Computed values

Within Meep, on r²SCAN+D4, B3 Mo1 W2 [Cmcm, #63] is found to have a wire-grid extinction ratio at 248 nm of 40.8 dB and a wire-grid transmittance at 248 nm of 40 %.
Pt2 Se4 Th1 [C2/m, #12] was studied in Meep, on r²SCAN+rVV10 with the gap of HSE06, where its wire-grid extinction ratio at 248 nm equals 35.4 dB and its wire-grid transmittance at 248 nm equals 44 %.
Within Meep, on r²SCAN, B9 Re3 Ru2 W1 [P6₃mc, #186] is found to have a wire-grid extinction ratio at 248 nm of 40.3 dB and a wire-grid transmittance at 248 nm of 41 %.
Bi4 S3 Te3 [R3m, #160] was studied in Meep, on r²SCAN+rVV10 with the gap of HSE06, where its wire-grid extinction ratio at 248 nm equals 20.2 dB and its wire-grid transmittance at 248 nm equals 54 %.